tetragonal Cs₂SrPbF₆ (I4/m, No. 87); HSE06; theoretical bandgap 6.2 eV
tetragonal K₄OCl₂ (I4/mmm, No. 139); r2SCAN; theoretical bandgap 1.4 eV
cubic Ba₂HfZrO₆ (Fm-3m, No. 225); DD-r2SCANH with spin-orbit coupling; theoretical bandgap 5.8 eV
orthorhombic Cs₂AuF (Cmcm, No. 63); r2SCAN+rVV10; theoretical bandgap 2.4 eV
trigonal ZrNbB₂P (P3m1, No. 156); r2SCAN; theoretical bandgap 0.0 eV
orthorhombic Sn₂SeS (Pmc2₁, No. 26); HSE06+D3; theoretical bandgap 0.8 eV
trigonal InGa₃Se₂S₂ (P3m1, No. 156), start: r²SCAN; GW (G0W0@r2SCAN); theoretical bandgap 2.1 eV
rhombohedral RbNa₃TiS₄ (R3m, No. 160); an optimally tuned hybrid with spin-orbit coupling; theoretical bandgap 5.4 eV
hexagonal KPt₃AlSi (P-6m2, No. 187); PBE; theoretical bandgap 0.0 eV
monoclinic ScSnCl₄F (C2, No. 5); HSE06; theoretical bandgap 3.8 eV
hexagonal UTiB₄ (P6/mmm, No. 191); r2SCAN; theoretical bandgap 0.0 eV
monoclinic SmTaO₄ (C2/c, No. 15); HSE06 (remark: 4f levels left out); theoretical bandgap 5.7 eV [experiment: optical gap 3.68 eV (diffuse reflectance)]
rhombohedral RbSnBr₃ (R-3, No. 148); HSE06; theoretical bandgap 3.8 eV
monoclinic GePS (C2, No. 5); HSE06; theoretical bandgap 2.7 eV
KInO2 (Fd-3m); HSE06; theoretical bandgap 3.3 eV
rhombohedral RbPb₂IO₆ (R3, No. 146); HSE06; theoretical bandgap 2.8 eV